Simulation summary

Compound  Space group  Theory  Remark  ΔHf [eV per atom]
LiCo2P2  I4/mmm  PBEsol  -  -0.74
TaVN2  P-6  LDA  -  -1.49
Na2InPb  F-43m  PET-OMAD-S (machine-learned potential)  -  -0.14
CdZn3Ge2O8  R-3m  PBEsol  -  -1.48
InTaO4  C2/m  r2SCAN+D3(BJ)  doubtful: it includes the strain energy of another functional's geometry  -2.58
Ba3HfTi2P6  C2/m  r2SCAN  -  -1.17
Ta3TiCN3  P4mm  r2SCAN  -  -1.16
Mo4S3SeTe4  P3m1  LDA  doubtful: it includes the strain energy of another functional's geometry  -0.38
TiVMoPt  F-43m  RPA@r2SCAN  -  -0.45
RbKNa2MgZn3P4  Cm  PBEsol  -  -0.45
Zr2TaSi6  C222  r2SCAN+rVV10  doubtful: it includes the strain energy of another functional's geometry  -0.51
Ba4SbI4Cl  Immm  PBEsol  -  -1.87
ZrTi2N3  P-6m2  HSE06  -  -1.70
ScPt2In  Fm-3m  mBEEF  -  -1.01
In2SnGeAs2  P1  AM05  doubtful: it includes the strain energy of another functional's geometry  0.06
Cu2P  Fm-3m  LDA  -  -0.11